Calculated properties

Task: estimate the ωB97M-V//PBE0-D3(BJ) result for the gas-phase reaction CrCp(CO)2(NO) → CrCp(CO)2 + NO (remark: not checked against measurements; unsure, as CCSD(T) disagrees).
Answer: bond dissociation enthalpy (BDE) at 298 K 206.5 kJ/mol, Gibbs free energy of reaction at 298 K and 1 bar 150 kJ/mol, Gibbs free energy of reaction at 500 K and 1 bar 111 kJ/mol and Gibbs free energy of reaction at 700 K and 1 bar 73 kJ/mol

Task: estimate the ωB97M(2)//PBE0-D3(BJ) result for the gas-phase reaction Zr(vinyl)(OMe)3 → Zr(OMe)3 + vinyl (remark: not checked against measurements).
Answer: bond dissociation enthalpy (BDE) at 298 K 333.1 kJ/mol

Q: What does ωB97M(2)//PBE0-D3(BJ) give for the gas-phase reaction Cr(dmap)3 → Cr(dmap)2 + dmap (dmap: 1-dimethylamino-2-propoxo) (remark: not checked against measurements)?
A: The bond dissociation enthalpy (BDE) at 298 K is 306.6 kJ/mol.

Task: estimate the ωB97M(2)//PBE0-D3(BJ) result for the gas-phase reaction Al(nBu)Cl2 → AlCl2 + nBu (remark: not checked against measurements).
Answer: bond dissociation enthalpy (BDE) at 298 K 340.0 kJ/mol